trigonal AlSb [P3m1], Ge_Al, site fraction 1/18
functional: DFT-r2SCAN
theoretical widest gap in the density of states around EF: 0.382 eV
theoretical highest occupied to lowest unoccupied eigenvalue gap: 0.000 eV
expt.: undoped AlSb (zincblende, F-43m): band gap 1.58 eV (300 K)

monoclinic Si₆ON₇ [Pm], small pair separation
functional: HSEsol
theoretical widest gap in the density of states around EF: 3.644 eV
theoretical highest occupied to lowest unoccupied eigenvalue gap: 3.644 eV